Simulation summary

[HSE06] rutile SnO2 [P42/mnm, tetragonal], vacancy on Sn's site, charge state -4 (remark: a lower structure may have been missed; this charge state may not be the stable one): distance from the vacant site to O (the 2 nearest O) = 2.13 Å, distance from the vacant site to O (the 3rd to 6th nearest O) = 2.26 Å
[r2SCAN] β-Ga2O3 [C2/m], vacancy on Ga's site, octahedral Ga site, charge -3 (remark: a lower structure may have been missed; this charge state may not be the stable one): distance from the vacant site to O (the nearest O) = 1.97 Å, distance from the vacant site to O (the 2nd nearest O) = 2.21 Å, distance from the vacant site to O (the 3rd to 4th nearest O) = 2.28 Å, distance from the vacant site to O (the 5th to 6th nearest O) = 2.31 Å
[HSE06] bixbyite In2O3 [Ia-3], vacancy on In's site, S6-symmetric In site, charge -3 (remark: a lower structure may have been missed; this charge state may not be the stable one): distance from the vacant site to O (the 6 nearest O) = 2.47 Å
[PBEsol] α-Al2O3 [R-3c, rhombohedral], vacancy on Al's site, charge state -3 (remark: a lower structure may have been missed; this charge state may not be the stable one): distance from the vacant site to O (the 3 nearest O) = 2.01 Å, distance from the vacant site to O (the 4th to 6th nearest O) = 2.12 Å
[PBEsol] monoclinic HfO2 [P21/c], vacancy on O's site, fourfold O site, charge +2 (remark: a lower structure may have been missed; this charge state may not be the stable one): distance from the vacant site to O (the 3rd nearest O) = 2.45 Å, distance from the vacant site to O (the 4th nearest O) = 2.47 Å